Calculated properties

Sn segregant at the Ta-terminated Rh(111)/WC-type TaN(0001) coincidence interface, most stable site, one solute atom per 1.00 nm², matched at 16:13 surface cells, rotated by 13.9°, TaN strained by 1.5% and 1.5% / r2SCAN (remark: an idealized interface, with no sites tried inside the TaN) / shortest Sn-Rh distance from the solute: 2.70 Å / Bader charge of the Sn solute: 0.80 e / Voronoi volume of the Sn solute: 14.9 Å³